(010) monoclinic HfMnO4 surface (space group P2/c, No. 13), 5.1 Å thick film
functional: DFT (PBEsol)
remark: not the ground state
IP: 6.7 eV

(10-10) alpha-uranium trioxide surface (space group P-3m1, No. 164), 19.5 Å thick film
functional: r2SCAN+D3(BJ)
IP: 7.6 eV

(110) tetragonal Sc2InAlN4 surface (space group P4mm, No. 99), 11.1 Å thick film
functional: rev-vdW-DF2
IP: 4.2 eV

triclinic As2OS2 (space group P1, No. 1), two-dimensional crystal, number of layers: 1
functional: DFT-LDA
IP: 5.5 eV

(110) orthorhombic Ca2AuN surface (space group Cmcm, No. 63), 6.8 Å thick film
functional: r2SCAN meta-GGA
IP: 2.5 eV

Sc2S2BrI, two-dimensional crystal
functional: HSE06 hybrid DFT
remark: doubtful
IP: 6.9 eV

Na3CrO4 (space group I-42m), (100) surface, 5.0 Å film
functional: r2SCAN meta-GGA
IP: 2.7 eV

(11-20) rhombohedral CsLuTe2 surface (space group R-3m, No. 166), 6.6 Å thick film
functional: r2SCAN+SOC
IP: 4.0 eV

In4AlP5 (space group I-4m2), (100) surface, 4.1 Å film
functional: HSE06 hybrid DFT
IP: 5.9 eV

CsRbHOCl (space group Cm), (010) surface, 10.8 Å film
functional: DFT (PBEsol)
IP: 3.9 eV

(11-20) rhombohedral Mg2Zn3S4Te surface (space group R3m, No. 160), 7.9 Å thick film
functional: HSE12+SOC
IP: 6.2 eV

HgTlCl, thin film exposing the (100) face, about 9 Å thick, orientation given in the ordered crystal's axes, with bromine in place of the outermost chlorine
functional: HSE06 hybrid DFT
IP: 5.3 eV

Cs2CaCdI6, (10-10) film, about 7 Å thick
functional: WC
IP: 5.4 eV

(11-20) rhombohedral Pb3Sn2Se2Te3 surface (space group R3m, No. 160), 4.4 Å thick film
functional: r2SCAN meta-GGA
IP: 4.8 eV

PbMn2Cl6 (space group P-31m), (11-20) surface, 12.9 Å film
functional: r2SCAN meta-GGA
IP: 6.4 eV

(100) monoclinic LiBaGaP2 surface (space group C2/m, No. 12), 10.8 Å thick film
functional: DFT (PBEsol)
IP: 3.3 eV

CsSrCl3 (space group P4/mbm), (100) surface, 11.6 Å film
functional: r2SCAN+D3(BJ)
IP: 7.1 eV

Ga4TeSeS2, two-dimensional crystal
functional: r2SCAN meta-GGA
remark: doubtful
IP: 5.8 eV

(100) tetragonal Mg5S4Se surface (space group I4/mmm, No. 139), 7.4 Å thick film
functional: DFT (PBEsol)
IP: 4.7 eV

Hg3Zn2Te5 (space group C2), (100) surface, 15.0 Å film
functional: r2SCAN meta-GGA
IP: 5.5 eV

(010) orthorhombic Al5PAsSb3 surface (space group Imm2, No. 44), 6.3 Å thick film
functional: HSE06 hybrid DFT
IP: 5.2 eV

(101) scheelite-type LiBiF4 surface, 9.6 Å thick film
functional: DFT-LDA
IP: 6.9 eV

(101) tetragonal CaSnS2 surface (space group P4/nmm, No. 129), 7.6 Å thick film
functional: r2SCAN meta-GGA
IP: 5.5 eV

Ga2TeSe, neutral Te vacancy defect in a sheet, supercell size: 32 atoms
functional: HSE06 hybrid DFT
IP: 5.7 eV

(100) orthorhombic AlSiP3 surface (space group Pnma, No. 62), 5.9 Å thick film
functional: HSE06 hybrid DFT
remark: doubtful: the cells may differ in a second way, such as a distortion that only some of them made, so their differences needn't come from the stated change
IP: 5.6 eV

(100) tetragonal Na3AuO2 surface (space group P4_2/mnm, No. 136), 14.5 Å thick film
functional: DFT (PBEsol)
IP: 3.5 eV

(11-20) hexagonal La2Ni2AsP surface (space group P-6m2, No. 187), 4.1 Å thick film
functional: HSE06 hybrid DFT
remark: doubtful: this k-mesh is coarse for a metal
IP: 3.6 eV

(110) cubic ThRhSb surface (space group F-43m, No. 216), 11.7 Å thick film
functional: r2SCAN+SOC
IP: 3.6 eV

BaSrZn2SiSn (space group P3m1), (11-20) surface, 8.9 Å film
functional: optPBE-vdW
IP: 3.5 eV

(100) monoclinic LaAuO3 surface (space group P2_1/m, No. 11), 7.6 Å thick film
functional: DFT (PBEsol)
IP: 4.2 eV

TiSn4Se10, sheet
functional: r2SCAN meta-GGA
IP: 6.1 eV

(11-20) rhombohedral Ga4AlP5 surface (space group R3m, No. 160), 5.8 Å thick film
functional: AM05
IP: 5.4 eV